1. m-HfO₂, oxygen vacancy paired with tungsten substituting for hafnium, charge -1, spin 3/2, on the O site with 3 Hf at a mean 2.08 Å, about C1 symmetry, nucleus: O with 3 Hf at 2.08 to 2.14 Å, 2.82 Å from the atom with the most spin: PBEsol on HSE06 geometries isotropic ¹⁷O hyperfine coupling a -5.35 MHz, axial ¹⁷O hyperfine coupling b (A∥ = a + 2b) -1.03 MHz, quadrupole coupling eQVzz/h of ¹⁷O 1.36 MHz, net spin on the atom (in its Voronoi cell) 0.031 electrons
2. α-Al2O3 in R-3c, C on O's site next to Si on Al's site, charge +1, spin 1, about C1 symmetry, nucleus: O with 4 Al at 1.85 to 1.99 Å, 2.66 Å from the atom with the most spin: HSE isotropic ¹⁷O hyperfine coupling a -8.88 MHz, axial ¹⁷O hyperfine coupling b (A∥ = a + 2b) -4.15 MHz, quadrupole coupling eQVzz/h of ¹⁷O 2.24 MHz, field-gradient asymmetry η 0.40, net spin on the atom (in its Voronoi cell) 0.047 electrons, net s spin on the atom (in its PAW sphere) 0.002 electrons
3. ordered Hf₀.₅Zr₀.₅O₂ in Pc, #7, aluminum substituting for zirconium paired with aluminum substituting for hafnium, polar orthorhombic phase, Hf and Zr in alternate (001) planes, charge -1, spin 1/2, about C1 symmetry, nucleus: O with 2 Zr at 2.00 to 2.10 Å and 1 Hf at 2.03 Å, 2.83 Å from the atom with the most spin: HSE (remark: this charge is never the stable one) isotropic ¹⁷O hyperfine coupling a -3.50 MHz, axial ¹⁷O hyperfine coupling b (A∥ = a + 2b) -3.14 MHz, net spin on the atom (in its Voronoi cell) 0.016 electrons, net s spin on the atom (in its PAW sphere) 0.001 electrons, net p spin on the atom (in its PAW sphere) 0.014 electrons